Computed values

non-crystalline Hf2Si2O5N2, reaction Hf-N + H2 → Hf-H + H-N of one molecule with one Hf-N bond, at one 2.05 Å bond picked for a low transition state, with the attacked Hf bonded to 4 O and 1 N, and the leaving N to 1 Si and 2 Hf at angles of 99° and 122° to the bond, before the molecule comes by r2SCAN+rVV10 (remark: a learned potential made the glass) => Bader charge of the attacked Hf 2.61 e, Bader charge of the leaving N -1.95 e